We ran r2SCAN on a neutral antimony vacancy defect (VSb) in InSbTe2 [P4/mmm, No. 123] (32-atom simulation cell) and found that its calculated energy of the lowest unoccupied state relative to the highest occupied state is 0.000 eV. We ran HSE06 on bismuth replacing sulfur (BiS) (site 8 of 8) in ordered Mg0.25Zn0.75S [P3m1, No. 156] (dopant: Bi, 12.5%) and found that its calculated energy of the lowest unoccupied state relative to the highest occupied state is 0.000 eV. We ran rSCAN on neutral manganese on the bismuth site (MnBi) in CaMn2Bi2 [P-3m1, No. 164] (30-atom simulation cell) (remark: doubtful: the moment doesn't fit the electron count, so bands are partly filled on this k-mesh) and found that its calculated energy of the lowest unoccupied state relative to the highest occupied state is 0.000 eV. We ran HSE12 on a sheet of ordered Zr0.5Ti0.5SeTe and found that its calculated energy of the lowest unoccupied state relative to the highest occupied state is 0.053 eV. We ran r2SCAN+D3(BJ) on cadmium replacing gallium (CdGa) (site 2 of 2) in hexagonal gallium(III) sulfide [P61, No. 169] (substitution level 1/12) and found that its calculated energy of the lowest unoccupied state relative to the highest occupied state is 0.736 eV. We ran r2SCAN on nitrogen replacing oxygen (N(O)) (2-fold site) in MgVO3 [Cmcm, No. 63] (substitution level 1/24) and found that its calculated energy of the lowest unoccupied state relative to the highest occupied state is 0.863 eV. We ran PBEsol+D3(BJ) on a neutral In vacancy (site 4 of 4) in In4Ga3As7 [P1] (28-atom cell) and found that its calculated energy of the lowest unoccupied state relative to the highest occupied state is 0.000 eV. When a neutral tellurium vacancy defect (VTe) (site 5 of 5) in Sn2Ge4SeTe5 [Pm, No. 6] (48-atom simulation cell) is calculated with HSE06, the calculated energy of the lowest unoccupied state relative to the highest occupied state is 0.000 eV.